Formula & Case & Functional & Remark & Harmonic wavenumber (intensity-weighted mean) [cm-1] \\
\hline
α-cristobalite SiO₂(101) slab bearing 4.9 single silanols (≡Si-OH) per square nanometer of surface & band of the bend of OH bonded to Si (mixed with the Si-O stretch of OH bonded to Si; the lower in wavenumber of 2 such; 3 modes per cell) at the reacting site after the step O-H* + Hf(OiPr)4 → O-Hf(OiPr)3* + iPrOH, 1.6 nm² cell & DFT-PBEsol & such values missed their lab check in r2SCAN+rVV10; another conformer than in r2SCAN+rVV10; the product may have lower forms & 868 \\